When Cu4PtSc [F-43m] is calculated with DFT (PBEsol), the electron-phonon-coupling-weighted log-average phonon energy is 16.9 meV, the defect-free London length λL is 51 nm, the ξ_clean is 2836 nm and the electron–phonon coupling constant times mean square phonon energy is 152 meV². When CdPtO3 [Cmcm] (temperature: 300) is calculated with Boltzmann equation in PET-MAD, on a structure that the potential relaxed and DFT didn't, the relative coherence contribution to the lattice thermal conductivity at room temperature (BTE, machine-learned potential) is 1 %, the 4ph share of the total scattering rate of heat-carrying phonons at room temperature (phonon BTE with an ML potential) is 10 % and the cutoff MFP giving half of the total lattice thermal conductivity at room temperature by the BTE with a machine-learned force field is 19.7 nm.